[ωB97X-D3(BJ)] transition state of the gas-phase oxidative addition Ru(acac)2(CO) + HI → RuH(acac)2I(CO), singlet path, step 1 of 2; acac: acetylacetonate: magnitude of the imaginary frequency = 556 cm-1, total Hirshfeld charge on the first reactant's atoms = -0.13 e
[ωB97X-D3(BJ)] first-order saddle point on the gas-phase ligand-exchange pathway from ScBr3 + SiCl4 to ScBr2Cl + SiBrCl3, singlet path: magnitude of the imaginary frequency = 87 cm-1, total Hirshfeld charge on the first reactant's atoms = -0.01 e
[ωB97X-D3(BJ)] TS for the gas-phase reaction AlH(CH3)2 + HN(CH3)2 → AlH(N(CH3)2)(CH3) + CH4, a protolysis, singlet path: magnitude of the imaginary frequency = 1498 cm-1, Al-H distance (additional bond between the two reactants) = 1.79 Å, Al-H Mayer bond order (additional bond between the two reactants) = 0.19, total Hirshfeld charge on the first reactant's atoms = -0.03 e
[B3LYP-D4/C-PCM] first TS of aqueous Ta-O scission in TaO(OH)2-OTaO(OH)2 (Ta2O5 cluster model) by H2O2, its O-O bond preserved, 3 further explicit waters, etchant at 1 mol/L, a path on which the metal first binds the new group; at this point: Ta-O forms: magnitude of the imaginary frequency = 116 cm-1